First-principles data

At the r2SCAN meta-GGA level, tetragonal arsenic monoselenide (AsSe) (I4/mmm) shows a width of the hyperbolic range of photon energy of 0.47 eV, a chroma C* of 2, a lightness L* of 83, a redness a* of 0.00, a yellowness b* of 2 and a ratio of the second-greatest to the greatest of the three principal plasma energies of 1. At the r2SCAN meta-GGA level, monoclinic MgTiTaN3 (C2/m) shows a width of the hyperbolic range of photon energy of 0.00 eV, a chroma C* of 42, a lightness L* of 73, a redness a* of 12, a yellowness b* of 40 and a least plasma energy over polarisations of 3.72 eV. According to r2SCAN meta-GGA, Hg2In3 (I4/mmm) has a width of the hyperbolic range of photon energy of 0.00 eV, a chroma C* of 1, a lightness L* of 93, a redness a* of 0.00, a yellowness b* of 0.0 and a least plasma energy over polarisations of 8.68 eV. At the r2SCAN meta-GGA level, CaAu5 (F-43m) shows a width of the hyperbolic range of photon energy of 0.00 eV, a chroma C* of 6, a lightness L* of 79, a redness a* of 5, a yellowness b* of -1 and a least plasma energy over polarisations of 4.53 eV.